With HSE06, we obtain for Mg2AgGaSeS3 in Cm a density ρ of 3.624 g/cm^3, an average nearest-neighbor distance of 2.377 Å, a cell parameter a of 8.213 Å, a unit-cell edge length b of 8.207 Å, a unit-cell edge length c of 6.798 Å and a β angle of the conventional unit cell of 126.6 deg.

Calculations on triclinic La4Te2SeS5 in P1, #1 with r2SCAN yield a density ρ of 5.570 g/cm^3, an average nearest-neighbor distance of 2.788 Å, a cell parameter a of 4.266 Å, a unit-cell edge length b of 8.536 Å, a unit-cell edge length c of 8.600 Å and an average Se nearest-neighbor distance of 2.311 Å.

With PBEsol, we obtain for orthorhombic SrPb2Se3 in Immm, #71 a density ρ of 7.050 g/cm^3, an average nearest-neighbor distance of 3.067 Å, a cell parameter a of 4.345 Å, a unit-cell edge length b of 6.135 Å, a unit-cell edge length c of 13.06 Å and a mean bond length at the Se site for 6-fold coordination of 3.073 Å.

Calculations on rhombohedral Pd3PtSe8 in R-3, #148 with PBEsol yield a density ρ of 8.226 g/cm^3, an average nearest-neighbor distance of 2.537 Å, a cell parameter a of 8.664 Å, a unit-cell edge length c of 10.68 Å, a mean bond length at the Pd site for 6-fold coordination of 2.560 Å and a mean bond length at the Pt site for 6-fold coordination of 2.541 Å.

Calculations on Cs4Rb4Te3Se in I4mm with r2SCAN yield a density ρ of 3.448 g/cm^3, an average nearest-neighbor distance of 3.646 Å, a cell parameter a of 8.631 Å, a unit-cell edge length c of 17.26 Å, a mean bond length at the Te site for 8-fold coordination of 3.775 Å and a mean bond length at the Se site for 8-fold coordination of 3.635 Å.

With r2SCAN, we obtain for monoclinic La2Ni3PdAu3 in Cm, #8 a density ρ of 11.78 g/cm^3, an average nearest-neighbor distance of 2.726 Å, a cell parameter a of 9.124 Å, a unit-cell edge length b of 5.288 Å, a unit-cell edge length c of 8.074 Å and a β angle of the conventional unit cell of 123.6 deg.

With r2SCAN, we obtain for orthorhombic Cu6GaGe in Pmm2, #25 a density ρ of 8.854 g/cm^3, an average nearest-neighbor distance of 2.565 Å, a mean bond length at the Ge site for 12-fold coordination of 2.591 Å and a mean bond length at the Ga site for 12-fold coordination of 2.590 Å.

With HSE06, we obtain for monoclinic BaSrSnTe3 in C2, #5 a density ρ of 5.214 g/cm^3, an average nearest-neighbor distance of 3.200 Å, a cell parameter a of 15.06 Å, a unit-cell edge length b of 6.805 Å, a unit-cell edge length c of 9.516 Å and a β angle of the conventional unit cell of 108.4 deg.

With r2SCAN, we obtain for tetragonal Zr3Mo2 in I4/mmm, #139 a density ρ of 7.858 g/cm^3, an average nearest-neighbor distance of 2.839 Å and a mean bond length at the Mo site for 8-fold coordination of 2.882 Å.

With r2SCAN, we obtain for NbAg3 in Fm-3m a density ρ of 10.01 g/cm^3, an average nearest-neighbor distance of 2.821 Å, a cell parameter a of 6.514 Å, a mean bond length at the Nb site for 8-fold coordination of 2.821 Å and a mean bond length at the Ag site for 8-fold coordination of 2.821 Å.

Calculations on monoclinic AlB3PSbAs2 in Cm, #8 with r2SCAN yield a density ρ of 4.542 g/cm^3, an average nearest-neighbor distance of 2.129 Å, a cell parameter a of 11.83 Å, a unit-cell edge length b of 7.097 Å, a unit-cell edge length c of 8.634 Å and a β angle of the conventional unit cell of 133.1 deg.

With r2SCAN, we obtain for V10CuAu in C2/m a density ρ of 7.946 g/cm^3, an average nearest-neighbor distance of 2.487 Å, a cell parameter a of 8.711 Å, a unit-cell edge length b of 6.063 Å, a unit-cell edge length c of 6.468 Å and a β angle of the conventional unit cell of 109.6 deg.